Computed values

Calculations on SrZrN$_2$ (P4/mmm, #123) with DFT-r2SCAN yield a volume of 16.9 Å³ per atom. With r2SCAN+rVV10, we obtain for Na$_3$RhSn$_4$ (P4/mmm, #123) a magnetic moment of 0.00 μB per atom. With DFT-PBEsol, we obtain for KPb2 (Imma) a formation energy of -0.13 eV per atom. Calculations on NaBa(BH4)2 (R-3m) with DFT-r2SCAN yield a magnetic moment of 0.00 μB per atom. With DFT-r2SCAN, we obtain for Li6MgTiN4 (I-4) a density of 2.44 g/cm³ and a cohesive energy of 3.85 eV/atom. Calculations on IrAsSe (Pmn2$_1$, #31) with r2SCAN with spin-orbit coupling yield a band gap with spin-orbit coupling in r2SCAN of 0.62 eV. With DFT-r2SCAN, we obtain for HgIn$_2$Se$_4$ (I$\bar{4}$, #82) a formation energy of -0.60 eV per atom. With r2SCAN+rVV10, we obtain for Pb$_3$I$_2$Br$_4$ (P$\bar{3}$m1, #164) a lowest optical vibration at Γ of 15 cm⁻¹, a highest vibration at Γ, with the longitudinal shift of 140 cm⁻¹ and a least principal static permittivity of 5.27. Calculations on SrSnF$_4$ (P4/nmm, #129) with the Bethe-Salpeter equation (on r2SCAN's bands) yield a binding energy of the lowest singlet exciton by the Bethe-Salpeter equation of 0.976 eV, a height of the first bright exciton above the lowest singlet of 0.000 meV, a separation of the lowest singlet from the first that isn't dark of 0.000 meV, a total oscillator strength of the first bright exciton of 7.54 per nm³, a best-polarised oscillator strength of the first bright exciton of 11.3 per nm³ and a height of the lowest singlet exciton above the lowest triplet of 611.9 meV. With DD-r2SCANH with spin-orbit coupling, we obtain for KTaO$_3$ (Pm$\bar{3}$m, #221) a theoretical band gap of 4.12 eV. Measurements on it find a band gap of 3.5 eV (n-type). With r2SCAN+rVV10, we obtain for NaBiSn$_2$Te$_4$ (R$\bar{3}$m, #166) a static dielectric constant of 76.7. With DFT-r2SCAN, we obtain for LiPtAl2 (Fm-3m) a phonon-limited resistivity at 300 K of 6.3 μΩ cm. With DFT-r2SCAN, we obtain for SbTeI (C2/m, #12) a least direct gap in r2SCAN, from whose bands the model starts of 1.32 eV. Calculations on HfSb (P6$_3$/mmc, #194) with DFT-r2SCAN yield a resistivity at 300 K of a square wire 8 nm wide in r2SCAN of 25.6 μΩ cm. With DFT-r2SCAN, we obtain for Sr$_2$Mg$_{14}$Cd$_3$ (R$\bar{3}$m, #166) a formation energy of -0.13 eV per atom. With DFT-r2SCAN, we obtain for Be$_4$Al$_3$B$_4$ (I4/mmm, #139) a volume of 8.8 Å³ per atom.